Calculated properties

According to r²SCAN+rVV10, RbPd4S2 in Cmmm, orthorhombic has a crystallographic density D_x of 7.07 g/cc, an energy relative to competing phases of 34 meV per atom, an E_coh per atom of 4.05 eV per atom and a DOS(E_F) of 0.78 per eV per atom. At the r²SCAN+rVV10 level, Be3PoBr4 in P1, triclinic shows a crystallographic density D_x of 4.66 g/cc, an energy relative to competing phases of 86 meV per atom and an E_coh per atom of 3.30 eV per atom. According to GGA-PBEsol, Pt4Al5Si3 in P-43m, cubic has a computed band gap of 0.00 eV. At the r²SCAN level, AgInGeSe4 in I-4, tetragonal shows a crystallographic density D_x of 5.15 g/cc, an energy relative to competing phases of 10 meV per atom and an E_coh per atom of 3.19 eV per atom. According to r²SCAN, CuGa5Se8 in P-42m, tetragonal has a magnetic moment of 0.00 μ_B/atom. At the r²SCAN+D4 level, yttrium oxycarbonate in Cmcm, orthorhombic shows a formation energy from the elements of -3.10 eV per atom. At the r²SCAN level, La3PtIn5 in P-62m shows a formation energy from the elements of -0.81 eV per atom. At the r²SCAN level, CaNiZnSi2 in I4mm, tetragonal shows a cell volume per atom of 16.4 Å³/atom. At the r²SCAN level, HfCd in P4/nmm, tetragonal shows a cell volume per atom of 21.3 Å³/atom. According to r²SCAN, lithium thioantimonate in Pmn21, orthorhombic has a formation energy from the elements of -0.99 eV per atom. According to HSE, CuAlGe2As4 in I-4, tetragonal has a magnetic moment of 0.00 μ_B/atom. At the r²SCAN+rVV10 level, CaSiH6 in R-3m shows a formation energy from the elements of -0.26 eV per atom. At the a learned potential, on a structure that the potential relaxed and DFT didn't level, CuBe3P2 in P-4m2, tetragonal shows a mean atomic volume of the structure optimised with a machine-learned potential and not with DFT of 12.07 Å³/atom, a MLIP formation energy (MLIP-relaxed structure, no DFT relaxation) of 0.006 eV per atom and an energy relative to competing phases from a machine-learning potential, on a geometry optimized with the potential but not with DFT of 301 meV per atom. According to r²SCAN, Li3CaTaO5 in P1, triclinic has a cell volume per atom of 10.7 Å³/atom. According to r²SCAN, K2ZnGeS4 in I-4, tetragonal has an electronic contribution to the dielectric constant of 4.32, a lowest optical phonon frequency ω_opt(Γ) of 62 1/cm, a frequency of the highest optical mode at the Γ point (LO–TO splitting included) of 415 1/cm and an average frequency ω_avg of the polar lattice vibrations of 97 1/cm. According to strained cells' stresses (r²SCAN+rVV10), BaMgBiCl in P4/nmm, tetragonal (temperature: 300, bands: hse06, carriers: electrons, doping: 19) has a longitudinal modulus used as AMSET input of 61 GPa.